orthorhombic Pt4Au (Immm) was studied in r2SCAN, where its calculated Eg equals 0.00 eV.
Within HSE06, MnInCrO4 (Imma) is found to have a calculated Eg of 3.42 eV.
rhombohedral Am2BrF4 (R-3m) was studied in HSE06, where its calculated Eg equals 0.00 eV.
triclinic RbLiHg2Br6 (P1) was studied in r²SCAN+rVV10, where its calculated Eg equals 2.05 eV.
Within HSE06, C6H15Cu6NS5 (P-1) is found to have a calculated Eg of 2.51 eV.
trigonal CaYbAg2Bi2 (P3m1) was studied in r²SCAN+rVV10, where its calculated Eg equals 0.00 eV.
orthorhombic Ba3VBS7 (Pnma) was studied in HSE06, where its calculated Eg equals 2.24 eV.
trigonal ThReCl (P-3m1) was studied in HSE06, where its calculated Eg equals 0.00 eV.
triclinic C11H16N2O2SiW (P-1) was studied in HSE06, where its calculated Eg equals 3.07 eV.
hexagonal CeIBr (P63/mmc) was studied in r²SCAN+rVV10, where its calculated Eg equals 0.00 eV.
Within HSE06, monoclinic Tl3YbS3 (P21/m) is found to have a calculated Eg of 1.49 eV.
Within HSE06, K2AgYCl6 (P21/c) is found to have a calculated Eg of 5.21 eV.